Computed values

KNa3Pt2H4 (P-4m2) | PET-OMAD-S (machine-learned potential) | formation energy -0.24 eV/atom